We ran r²SCAN+rVV10 on tricarbonyl(trimethylenemethane)ruthenium adsorbed on a full inhibitor layer of acetic acid (bound by AcOH + OH* → C2H3O2* + H2O; 4.5 per nm²), less one molecule per cell, on hydroxylated m-ZrO₂(-111), bridging OH coverage 4.5 nm⁻² (simulation cell cross-section 1.33 nm²) and found that its shortest distance from the molecule's C to the surface's Zr is 3.17 Å, its height of the precursor's Ru above the undisturbed layer's top heavy atom is 1.1 Å and its net Bader charge of the adsorbed molecule is -0.01 e.
We ran LAK on r²SCAN geometries on cubic SiC (3C, F-43m) doped with 7.6×10²⁰ cm⁻³ P (1.56% of the C sites) (non-SOC calculation, ordered array of neutral impurities, host at its undoped r2SCAN lattice constants) (remark: not checked against measurements) and found that its shift on doping of the lowest level into which the conduction band edge splits is -0.226 eV, its spectral weight of the lowest level into which the conduction band edge splits is 33 %, its shift on doping of the second-lowest level into which the conduction band edge splits is -0.020 eV and its spectral weight of the second-lowest level into which the conduction band edge splits is 66 %.
When P in place of one Pt atom 4.6 Å below the Pt(111) surface is calculated with RPBE on rescaled rev-vdW-DF2 geometries (remark: the same calculation in rev-vdW-DF2 missed its lab check on pure metals), the substitution energy (P taken from gaseous PH3 minus 3/2 H2, Pt returned to solid Pt) is -0.04 eV.
When a freestanding HfO₂ membrane with (010) faces and 8 cation layers, derived from the monoclinic P21/c polymorph (unpassivated) is calculated with r²SCAN on r²SCAN+rVV10 geometries (remark: not checked against measurements), the surface energy (mean of both faces) is 1.58 J/m2, the energy relative to the bulk monoclinic (P21/c) phase is 325.8 meV per cation and the magnitude of the difference between its faces' vacuum levels is 0.00 eV.
We ran r²SCAN on Mo (Im-3m) ((112)[11-1] shear loading, all other σij = 0) (remark: past the first instability in r2SCAN) and found that its true shear stress (at 28% shear strain) is 20.7 GPa, its true shear stress (at 31.5% shear strain) is 21.7 GPa, its true shear stress (at 35% shear strain) is 22.4 GPa, its true shear stress (at 38.5% shear strain) is 22.2 GPa and its true shear stress (at 42% shear strain) is 20.1 GPa.
We ran rev-vdW-DF2 on the reaction CH3OH* → CH2OH* + H* on Si-terminated CoSi2(111) and found that its C-H distance in the transition state (breaking bond) is 1.47 Å, its magnitude of the transition state's imaginary frequency (rigid slab) is 837 cm-1, its net Bader charge on the adsorbate in the transition state is -0.30 e and its zero-point correction to the forward barrier is -0.14 eV.
We ran PBEsol on wurtzite Al0.83Sc0.17N with Gd on 12.5% of the cation sites (stress-free, one quasi-random Al34Sc8Gd6N48 cell, uniform polarization reversal through the layered hexagonal structure) (remark: the same calculation in r2SCAN+rVV10 missed its lab check; real films switch at far lower fields) and found that its intrinsic coercive field from the path's steepest slope (forward) is 15.3 MV/cm and its intrinsic coercive field from the path's steepest slope (backward) is 17.3 MV/cm.
When an In atom (bonded to 6 O; 3.47 Å from the defect) at interstitial H (charge +1; as a hydroxyl; nearest metals Ga at 2.3 Å, Zn at 2.5 Å, Zn at 2.7 Å, In at 2.8 Å and In at 3.5 Å) in amorphous InGaZnO₄ generated with a cooling rate of 270 K/ps is calculated with HSE06 on r²SCAN geometries (remark: such values missed their lab check, which had only other elements; a learned potential made the glass; includes a lasting rearrangement of the glass), the quadrupole coupling C_Q of ¹¹⁵In is 213 MHz.
We ran HSE06 on r²SCAN geometries on an In atom (bonded to 6 O; 3.85 Å from the defect) at interstitial H (charge -1; as a hydroxyl; nearest metals Ga at 2.4 Å, In at 2.8 Å, In at 2.9 Å, In at 3.1 Å and Ga at 3.1 Å) in amorphous oxide with a metal composition of In:Ga:Zn = 3:2:1 (remark: such values missed their lab check, which had only other elements; a learned potential made the glass; metals trap two of the electrons, and in HSE06 such forms are almost never as stable as charge +1; includes a lasting rearrangement of the glass) and found that its quadrupole coupling C_Q of ¹¹⁵In is 200 MHz.
When the gas-phase reaction CH3CHNC(CH3)NC(CH2)CH3 → CH3CHNC(CH3)NH + CH2CCH2 is calculated with r²SCAN+rVV10//PBE0-D3(BJ) (remark: not checked against measurements), the reaction enthalpy at 298 K is 142.9 kJ/mol.
When Al-site Sb (Sb_Al) in sapphire (Al₂O₃) (BTE-RTA, T = 300 K, off-centre Sb with q = -2, n_def = 1 × 10^20 cm^-3, phonon–electron scattering omitted) is calculated with PBEsol (partly with r²SCAN force constants) + T-matrix and Boltzmann transport (remark: the same calculation in r2SCAN missed its lab check on dopants that give free carriers; the defect's scattering is probably a little low; may not be converged in the phonon mesh; the change in the bonds probably reaches beyond the atoms calculated), the phonon frequency (below which 50% of the heat is carried) is 4.3 THz and the phonon mean free path (below which 50% of the heat is carried) is 34 nm.
We ran ωB97M-V/SMD//B3LYP-D4 on the hydrolytic cleavage of the Si-Si bond of Si(OH)₃-SiH₃ in liquid water (cluster model for Si) (extra explicit H2O: 6, medium: pure water, mechanism: associative) (remark: this method missed its lab check; in ωB97M-V/SMD it lies below a neighboring minimum, so is no barrier from that side) and found that its Gibbs energy of the first transition state relative to the separated reactants (Si-O forms and H transfer, 25 °C) is 73.7 kJ/mol.